Simulation summary

Task: estimate the DFT-HSE06 result for a near-interface Si dangling bond (back bonds to two Si, one O) with H added, Hf0.5Zr0.5O2/SiO2 on Si(001) (bottom interface Si(001)/SiO2, no. 4, 0.5 Å on the Si side) (remark: one site in one model).
Answer: total spin moment in charge state 0 0.00 μB

Q: What does DFT-HSE06 give for interstitial oxygen near the interface between amorphous HfO2 and the underlying amorphous InGa3Zn2O8 (0.1 Å from interface 2 inside amorphous HfO2, coordinated by 1 Hf + 2 O in the +2 charge state and by 2 Hf + 1 In in the -2 state) (remark: one site in one model)?
A: The total spin moment in charge state +1 is 1 μB, the distance from the O atom to its nearest bonded neighbour, O, charge state +1 is 1.289 Å, the IAO charge on the oxygen atom (q = +1) is -0.17 e and the largest Hirshfeld-projected spin on any one atom, an O atom, charge state +1 is 0.47 μB.

Task: estimate the DFT-HSE06 result for C on Ga's site with added H near the interface of Si3N4 on the polar faces of GaN (distance from interface 1 3.7 Å, within GaN, (0001) Ga-face in contact with Si3N4) (remark: one site in one model; the passivant doesn't stay bonded at the defect).
Answer: total spin moment in charge state +2 0.00 μB

Task: estimate the DFT-HSE06 result for a vacancy on the C site near the SiO2-on-4H-SiC(1-100) interface (site bonded to 1 O + 3 Si, 4H-SiC region, 0.2 Å from interface 2) (remark: one site in one model; the defect moves or rebonds away from this site).
Answer: total spin moment in charge state +1 1 μB, smallest O-Si spacing across the vacancy for defect charge +1 1.79 Å and largest Hirshfeld-projected spin on any one atom, an C atom, charge state +1 0.54 μB